{"compound": "dissociation of adsorbed CH3O into CH3* and O* on Al-terminated Ni2Al3(10-11)", "method": "optB88-vdW//rev-vdW-DF2", "remark": "the same calculation in rev-vdW-DF2 missed its lab check", "forward barrier Ea,fwd, referenced to the adsorbed reactant [eV]": 1.56}